DFT results

We ran r2SCAN on HSE06 geometries on substitutional gold on the silicon site in β-silicon nitride (charge 0, spin 1/2, about C1 symmetry, nucleus: N with 3 Si at 1.73 to 1.74 Å, 2.67 Å from the atom with the most spin) (remark: the ground state is unsure; in a test radical the isotropic part was over 25% off the all-electron value) and found that its isotropic ¹⁴N hyperfine coupling a is 3.98 MHz and its axial ¹⁴N hyperfine coupling b (A∥ = a + 2b) is 1.76 MHz.